Computed values

TiSnGe2O8 (Imm2) by DFT (PBEsol) → incompressibility 214 GPa
CaIrAg (Imma) by PET-OMAD-S (machine-learned potential) → cell volume per atom 18.8 Å³/atom
FeSi-type RuSi (P213), +1% uniaxial strain along [110], other dimensions held by DFT (PBEsol) → E(ε) − E(0) 1.571 meV/atom, tension-positive uniaxial stress 3.858 GPa
GeBi2Se4 (R-3m) by r2SCAN+rVV10 → minimum optical phonon frequency ω_min at the Γ point (imaginary modes negative) 10.33 cm⁻¹
La3LuO6 (P3m1), uniaxial strain ε = +1.2% along [0001] by DFT (PBEsol) (remark: without LO-TO splitting) → highest phonon wavenumber at q = 0 (without LO–TO splitting) 540 cm⁻¹
Al4NAs2P (I-4) by r2SCAN meta-GGA → enthalpy of formation -0.76 eV per atom
lanthanum dibromide (LaBr2) (R3m) by r2SCAN+D3(BJ) → unit cell dimension a 4.109 angstrom, cell length c 20.77 angstrom, mass density 4.898 g/cm3, mean nearest-neighbour distance 3.044 angstrom, minimum first-shell distance around Br 3.044 angstrom, largest Br–ligand distance in the first coordination shell 3.044 angstrom
Sr2RuTlO6 (Fm-3m) by SevenNet-0 (machine-learned potential) (remark: not the ground state) → cell volume per atom 14.5 Å³/atom
Sc3Si5 (P-62m) by DFT (PBEsol) → calculated band-gap energy 0.00 eV
SrCaSc2N2O2 (Pm) by N12 (remark: doubtful) → directionally averaged hole effective mass (harmonic mean) 1.529 mₑ
Ga3BP4 (R3m), at 20 GPa by DFT (PBEsol) → unit cell dimension a 3.487 angstrom, cell length c 35.05 angstrom, mass density 4.640 g/cm3, mean nearest-neighbour distance 2.105 angstrom, minimum first-shell distance around Ga 2.194 angstrom, largest Ga–ligand distance in the first coordination shell 2.231 angstrom
Ti2WNi (P4/mmm) by SevenNet-l3i5 (machine-learned potential) → single-crystal elastic constant C44 47.70 GPa, ν_VRH 0.381, longitudinal sound velocity vl (polycrystalline) 4.903 km s⁻¹, isotropic aggregate VS 2.153 km s⁻¹, Debye temperature from elastic wave velocities 294.7 K